{"formula": "SnPb4Ge5", "sg": "I-4, No. 82", "xc": "GGA-PBEsol", "E_form [eV/atom]": 0.24}